First-principles data

| formula | space group | case | functional | remark | mean distance to the nearest neighbour [Å] | mean distance from the Mn site to its 12 nearest neighbours [Å] |
|---|---|---|---|---|---|---|
| Fe2PdMn6 | C2/m | in the Fe2PdNi6 lattice | DFT-PBEsol | doubtful | 2.400 | 2.495 |